{"compound": "monoclinic chromic chloride", "method": "r2SCAN+U+rVV10", "hole mass 4° off the a-axis [m_0]": 3.0, "b-axis hole mass mh,b [m_0]": 3.6, "hole effective mass at 4° from the normal to the ab plane [m_0]": 5.6}
{"compound": "Li2CrCO7P", "space_group": "P21", "method": "r2SCAN+U", "minimum C–O interatomic distance [Å]": 1.25, "minimum P–O interatomic distance [Å]": 1.52, "minimum Li–O interatomic distance [Å]": 1.92, "minimum Cr–O interatomic distance [Å]": 1.95}
{"compound": "Pt4Pd3Ir", "space_group": "I4/mmm", "method": "DFT (r2SCAN)", "C11 [GPa]": 326, "C12 [GPa]": 215, "C13 [GPa]": 211, "C33 [GPa]": 311, "C44 [GPa]": 90.4, "C66 [GPa]": 109}
{"compound": "Pd2AgSe3", "space_group": "P-3m1", "method": "DFT (r2SCAN)", "opaque-surface solar absorptance α_sol [%]": 48, "visible transmittance T_vis at a film thickness of 10 nm [%]": 21, "width of the photon-energy range with hyperbolic dispersion [eV]": 0.00, "mean ε2 over 800–2500 nm (interband only, no Drude term)": 23}
{"compound": "ScPd7As2", "space_group": "I4/mmm", "method": "DFT (r2SCAN)", "remark": "metallic, and in good metals electrons carry most of the heat", "Pugh ratio (K/G)": 3.45, "P-wave velocity VP [km/s]": 4.72, "vt [km/s]": 2.16, "mean acoustic wave velocity [km/s]": 2.44, "TD [K]": 286, "minimum lattice contribution to the thermal conductivity [W m-1 K-1]": 0.78}
{"compound": "IrFeLi4O6", "space_group": "C2", "method": "r2SCAN+U", "me* (DOS) [m_0]": 9.9, "effective conduction band density of states (300 K) [per cm³]": 7.9e+20, "ΔE to next CB (same spin) [eV]": 0.16, "hole effective mass mh* [m_0]": 5.3, "m*_DOS,h [m_0]": 10, "300 K effective density of valence-band states NV [per cm³]": 8.1e+20}
{"compound": "CaPd2Ag4", "space_group": "I4/mmm", "method": "DFT (r2SCAN)", "formation energy per atom [eV/atom]": -0.24}
{"compound": "Zn3Ba2Si4", "space_group": "C2/m", "method": "DFT (r2SCAN)", "Im ε_inter at ħω = 3 eV": 19, "Im ε_inter at ħω = 5 eV": 7.1}
{"compound": "Zn2Rh3La", "space_group": "P6/mmm", "method": "DFT (r2SCAN)", "free-carrier plasma energy without interband screening [eV]": 4.35, "minimum Drude plasma frequency over polarization directions [eV]": 3.56, "position of the lowest plasmon resonance [eV]": 8.14, "plasmonic figure of merit −ε′/ε″ at 633 nm": 0.51, "opaque-surface solar absorptance α_sol [%]": 36, "visible transmittance T_vis at a film thickness of 10 nm [%]": 29}
{"compound": "NpGaAcO6", "space_group": "P312", "method": "hybrid DFT (HSE06)", "calculated VBM–CBM gap [eV]": 3.60}
{"compound": "BrF4·2HF", "space_group": "Pc", "method": "r2SCAN+rVV10", "me* (DOS) [m_0]": 15, "effective conduction band density of states (300 K) [per cm³]": 1.4e+21, "ΔE to next CB (same spin) [eV]": 0.00, "hole effective mass mh* [m_0]": 20, "m*_DOS,h [m_0]": 18, "300 K effective density of valence-band states NV [per cm³]": 1.9e+21}
{"compound": "CaIrZn", "space_group": "C2/m", "system": "193Ir Mössbauer spectrum", "method": "DFT (r2SCAN)", "isomeric shift of iridium referred to Ir metal [mm/s]": 1.73}
{"compound": "RbGaSe2O7", "space_group": "R-3m", "method": "r2SCAN shifted to the HSE06 gap", "ordinary refractive index at 589 nm": 1.76, "nc(589 nm)": 1.69}
{"compound": "IrSc2Na3O6", "space_group": "C2/m", "method": "DFT (r2SCAN)", "formation energy per atom [eV/atom]": -2.46}
{"compound": "FrZnGaF6", "space_group": "Imma", "method": "DFT (r2SCAN)", "calculated VBM–CBM gap [eV]": 4.69}
{"compound": "In3K2RbF12", "space_group": "R-3m", "method": "r2SCAN shifted to the HSE06 gap", "ordinary refractive index at 589 nm": 1.40, "nc(589 nm)": 1.42}
{"compound": "Ca2(CO3)F2", "space_group": "Pbcn", "method": "DFT (r2SCAN)", "electric field gradient Vzz at F [×10²¹ V/m²]": 2.00, "EFG asymmetry (F)": 0.36}
{"compound": "Sn3Sb8", "space_group": "R-3m", "method": "r2SCAN+rVV10", "remark": "metallic, and in good metals electrons carry most of the heat", "Pugh ratio (K/G)": 1.50, "P-wave velocity VP [km/s]": 3.41, "vt [km/s]": 2.02, "mean acoustic wave velocity [km/s]": 2.24, "TD [K]": 216, "minimum lattice contribution to the thermal conductivity [W m-1 K-1]": 0.43}
{"compound": "LiK2RbH4", "space_group": "Cmcm", "method": "r2SCAN shifted to the HSE06 gap", "optical absorption edge at 1 μm⁻¹ (direct transitions only) [eV]": 4.40, "calculated offset of the absorption onset above the band gap [eV]": 0.06, "optical absorption edge at 10 μm⁻¹ (direct transitions only) [eV]": 4.81, "direct-transition absorption coefficient α(589 nm) [per μm]": 0.00, "theoretical maximum power conversion efficiency of a 0.5 μm thick solar cell from direct absorption [%]": 0.0}
{"compound": "Al4Ag5", "space_group": "I4/mmm", "method": "DFT (r2SCAN)", "calculated VBM–CBM gap [eV]": 0.00}
{"compound": "PbNiTeO6", "space_group": "P-31c", "method": "r2SCAN+U", "abs(m_spin) on Ni (SOC) [μB]": 1.75}
{"compound": "Na3Li3Mn2C2O14P2", "space_group": "P1", "method": "r2SCAN+U", "minimum C–O interatomic distance [Å]": 1.28, "minimum P–O interatomic distance [Å]": 1.53, "minimum Li–O interatomic distance [Å]": 1.91, "minimum Mn–O interatomic distance [Å]": 2.08, "minimum Na–O interatomic distance [Å]": 2.28}
{"compound": "Sc3PtC", "space_group": "Pm-3m", "method": "DFT (r2SCAN)", "real relative permittivity (n² − k²) at 633 nm": 3.4, "optical dielectric constant (imaginary part, 633 nm)": 15}
{"compound": "Ga2In2Pd3", "space_group": "Immm", "method": "DFT (r2SCAN)", "free-carrier plasma energy without interband screening [eV]": 6.26, "minimum Drude plasma frequency over polarization directions [eV]": 4.98, "position of the lowest plasmon resonance [eV]": 12.90, "plasmonic figure of merit −ε′/ε″ at 633 nm": 0.24, "opaque-surface solar absorptance α_sol [%]": 36, "visible transmittance T_vis at a film thickness of 10 nm [%]": 27}
{"compound": "Sr2GeAs2", "space_group": "P21/c", "method": "hybrid DFT (HSE06)", "calculated VBM–CBM gap [eV]": 0.94}
{"compound": "CoTa", "space_group": "P63/mmc", "method": "DFT (r2SCAN)", "N(EF) including spin-orbit coupling [per eV per atom]": 0.84, "atomization energy per atom with SOC [eV/atom]": 6.19}
{"compound": "ZnMgCs2P2", "space_group": "Ibam", "method": "r2SCAN+rVV10", "⟨q_Bader⟩(Cs) [e]": 0.68, "⟨q_Bader⟩(Mg) [e]": 1.61, "⟨q_Bader⟩(Zn) [e]": 0.57, "⟨q_Bader⟩(P) [e]": -1.77}
{"compound": "RhCuTlCl6", "space_group": "C2", "method": "r2SCAN+rVV10", "hole effective mass along a direction 3° from [101] [m_0]": 2.1, "b-axis hole mass mh,b [m_0]": 5.2, "hole effective mass along a direction 11° from [10−1] [m_0]": 7.2}
{"compound": "ZnPdCa", "space_group": "P-62m", "method": "DFT (r2SCAN)", "Im ε_inter at ħω = 3 eV": 6.8, "Im ε_inter at ħω = 5 eV": 3.4}
{"compound": "ZnNi3CaC", "space_group": "P6/mmm", "method": "DFT (r2SCAN)", "C11 [GPa]": 220, "C12 [GPa]": 114, "C13 [GPa]": 66.1, "C33 [GPa]": 299, "C44 [GPa]": 55.2}
{"compound": "BaSiP2O8", "space_group": "C2/m", "method": "DFT (r2SCAN)", "modulus of rigidity (G) [GPa]": 61.6, "Young's modulus [GPa]": 150, "Poisson's ratio σ": 0.22, "theoretical density [g/cm^3]": 3.93, "K [GPa]": 77.7, "AU": 0.90}
{"compound": "Al3Ru4Si", "space_group": "R-3m", "method": "DFT (r2SCAN)", "visible transmittance T_vis at a film thickness of 10 nm [%]": 60, "width of the photon-energy range with hyperbolic dispersion [eV]": 0.00, "mean ε2 over 800–2500 nm (interband only, no Drude term)": 5.5}